Computed values

When the band of the Si-O stretch of OH bonded to Si and Ta (mixed with the Si-O stretch of OH bonded to Si; one mode per cell) at the reacting site before the step Ta-O-H* + HfCl4 → Ta-O-HfCl3* + HCl (earlier: TaCl5 binds at O-H and loses Cl as HCl, then H2O replaces the grafted group's Cl with OH, releasing HCl (four times)) on α-cristobalite SiO₂(101) slab bearing 4.9 single silanols (≡Si-OH) per square nanometer of surface (cell area 1.6 nm²) is calculated with r2SCAN+rVV10 (remark: such values missed their lab check in r2SCAN+rVV10), the harmonic wavenumber is 891 1/cm.